Calculations on the initial uptake of bis(cyclopentadienyl)ruthenium with no inhibitor on clean Ru(0001) against amorphous Al<sub>2</sub>O<sub>3</sub> bearing 7.2 F/nm² (partial pressure of the precursor: 10 Pa) with transition-state theory on rev-vdW-DF2//r2SCAN+rVV10 (no better than guessing on published processes) (remark: this method missed its lab check on sticking probabilities; first steps on ideal surfaces, not a film's selectivity; one patch of a glass that a learned potential made; the limits are for a further step that takes 1 s or no time; the slab has a lower form; this approach missed its lab check on selectivity; uptake on Ru(0001) may be too high; uptake on fluorinated Al2O3 may be too low) yield a lower bound on log10 of the Ru(0001)-to-fluorinated-Al<sub>2</sub>O<sub>3</sub> uptake rate ratio (150 °C) of 33.9, a lower bound on log10 of the Ru(0001)-to-fluorinated-Al<sub>2</sub>O<sub>3</sub> uptake rate ratio (250 °C) of 28.3, a lower bound on log10 of the Ru(0001)-to-fluorinated-Al<sub>2</sub>O<sub>3</sub> uptake rate ratio (350 °C) of 24.4, an upper bound of lg(r(Ru(0001))/r(F-terminated Al<sub>2</sub>O<sub>3</sub>)) at T = 150 °C of 42.2, an upper bound of lg(r(Ru(0001))/r(F-terminated Al<sub>2</sub>O<sub>3</sub>)) at T = 250 °C of 37.3 and an upper bound of lg(r(Ru(0001))/r(F-terminated Al<sub>2</sub>O<sub>3</sub>)) at T = 350 °C of 34.0.